DFT results

At the r2SCAN meta-GGA level, CeOs4B4 (space group P42/n) shows a volume per atom of 12.7 Å³/atom.

At the r2SCAN meta-GGA level, SrPd5H6 (space group P3m1) shows a theoretical Eg (H fully extracted) of 0.00 eV.

At the r2SCAN+U level, β′-MoO3 shows a rigidity modulus of 42.2 GPa and an elastic modulus of 90.2 GPa.

At the r2SCAN+rVV10 level, Tl2Cu3O4 (space group Cmmm) shows a rigidity modulus of 20.1 GPa and an elastic modulus of 54.2 GPa.

At the PBEsol+DMFT at 600 K, paramagnetic level, Co2SiO4 (space group Fd-3m) (double counting: following, kelvin: 600) shows a PM-phase electronic gap within DMFT of 4.2 eV, a largest dynamically screened local magnetic moment along a single axis in the paramagnetic phase (DMFT) of 2.9 Bohr magnetons and a maximum DMFT instantaneous local moment √⟨m_z²⟩ of 2.89 Bohr magnetons.

In experiments on NaBiSe2 (NaCl type, disordered cations, Fm-3m), the density is 6.4 g/cm³ (powder, pycnometer). At the DFT (PBE) level, NaBiSe2 (space group R-3m) shows a D_calc of 5.86 g/cm³, an energy relative to competing phases of -64 meV per atom and an E_coh per atom of 2.95 eV/atom.

At the r2SCAN+U level, Rb2NaMnCl6 (space group I4/m) shows a maximum local magnetic moment of 3.78 Bohr magnetons, a magnetization of 0.17 T and an energy of the lowest non-ferromagnetic order relative to the ferromagnetic state of 4 meV per magnetic atom.

As measured, LiBH4 (Pnma) has a formation enthalpy of -190.8 kJ/mol (298 K). At the r2SCAN meta-GGA level, LiBH4 (space group P6_3mc) shows a ΔEf of -0.33 eV/atom.

In experiments on BiOBr (P4/nmm), the smallest direct gap is 3.0 eV (293 K, optical absorption). According to r2SCAN meta-GGA, BiOBr (space group Pnma) has a theoretical Eg^dir of 3.30 eV.

According to the Bethe-Salpeter equation (on r2SCAN's bands), BiAlBr4 (space group P3_1) (gap: HSE06) has a S1 exciton binding energy (BSE) of 0.689 eV, an energy of the first bright exciton relative to the lowest singlet exciton of 433 meV and an exciton singlet–triplet splitting of 313.1 meV.

According to r2SCAN+U, MnFeI2F2 (space group I4_122) has a maximum local magnetic moment of 4.15 Bohr magnetons, a magnetization of 0.00 T and an energy of the lowest non-ferromagnetic order relative to the ferromagnetic state of -22 meV per magnetic atom.

At the DFT (PBE) level, LiY2B6 (space group P4/mbm) shows a volume per atom of 10.8 Å³/atom.